First-principles data

Q: What does MGGAC give for rhombohedral S (biaxially strained by +2.25% in the (0001) plane, cell otherwise fixed) (remark: doubtful)?
A: The hole mass (harmonic mean over directions) is 2.988 m_e.

Q: What does BEEF-vdW give for Co₇Si (Fm3̄m)?
A: The net moment is 1.2 μB per atom.

Task: estimate the MGGAC result for Lu₂MnIr₄As₃ (P4̄m2) (in the unit cell of La₂MnIr₄As₃).
Answer: net moment 0.3 μB per atom

Task: estimate the HSE06+BSE result for CBrN (I4mm) (at 4 GPa).
Answer: binding energy of the lowest direct exciton 1.509 eV, energy of the lowest bright exciton 4.566 eV and refractive index at 589 nm with excitons 1.917